When GaAl2Sb3 (Cm) is calculated with HSE06@PBE, the theoretical bandgap energy is 1.27 eV.
When La4S5O (Cm) ((001)-plane biaxial strain: -2.4%) is calculated with HSE06@PBE, the theoretical bandgap energy is 3.21 eV.